Within r2SCAN meta-GGA, AlB2-type beryllium diboride is found to have an RMS Fermi velocity vF,rms of 13.09 10⁵ m/s, an a-axis plasma frequency of 8.52 eV, a plasma frequency along the b axis of 8.52 eV and an intraband plasma frequency for c-axis polarisation of 11.98 eV. Cd4AsI5 (P3m1, No. 156) was studied in r²SCAN+rVV10, where its magnetic moment equals 0.00 μ_B/atom. Within r²SCAN+rVV10, CdGe7P2 (I-4m2) is found to have a mass per unit volume of 5.02 g/cm³, a decomposition energy ΔEd (compound minus competing phases) of 41 meV per atom, an atomisation energy per atom of 3.71 eV per atom and a DOS(EF) of 0.05 per eV per atom. RbMgAsO4 (P21/m) was studied in a photodiode's simulation (drift-diffusion, with HSE06's gap and AMSET on r²SCAN's bands), where its photodiode cut-off frequency equals 0.34 GHz, its bandwidth-efficiency product (BEP) equals 0.01 GHz, its saturation current density J_sat equals 71.1 A/cm² and its quantum efficiency η at λ = 213 nm equals 4 %. K3InSb2 (Ibam) was studied in r²SCAN+rVV10, where its formation energy equals -0.57 eV per atom. Within r2SCAN meta-GGA, Na3C4S (Immm, No. 71) is found to have a mean atomic volume of 15.2 Å^3/atom. Within r2SCAN meta-GGA, orthorhombic aluminium molybdate is found to have a mass per unit volume of 3.42 g/cm³, a decomposition energy ΔEd (compound minus competing phases) of -28 meV per atom and an atomisation energy per atom of 5.88 eV per atom. Within r2SCAN meta-GGA, the (001) face of NaScTi15O32 (Pm, No. 6) is found to have an E_surf of 0.66 J/m2. MoN (molybdenum mononitride) (P-6m2, No. 187) (spin-orbit: if heavy) was studied in r2SCAN meta-GGA, where its r2SCAN square-wire resistivity ρ (w = 8 nm, T = 300 K, any SOC correction included) equals 26.7 μΩ cm. Within DFT (PBEsol), Rb2NiZn6 (P321, No. 150) is found to have a mass per unit volume of 4.29 g/cm³ and a DOS(EF) of 0.45 per eV per atom. Within r2SCAN meta-GGA, Sc2TiB4O (R-3m, No. 166) (spin-orbit: if heavy) is found to have a r2SCAN square-wire resistivity ρ (w = 8 nm, T = 300 K, any SOC correction included) of 36.2 μΩ cm. ZrSn2O6 (Pmn2_1, No. 31) was studied in r2SCAN meta-GGA, where its clamped-ion permittivity ε∞ computed with the r2SCAN functional equals 4.28. ordered CdSnSb1.5P0.5 (C2, No. 5) was studied in HSE06 hybrid DFT, where its calculated Eg equals 0.35 eV. ZnBe2Se3 (Imm2) was studied in r²SCAN+rVV10, where its mean atomic volume equals 18.7 Å^3/atom. Within r2SCAN meta-GGA, HfSe (P-6m2, No. 187) is found to have a bulk modulus K of 136 GPa. Hf2Si3 (I-4m2, No. 119) was studied in r²SCAN+rVV10, where its magnetic moment equals 0.00 μ_B/atom.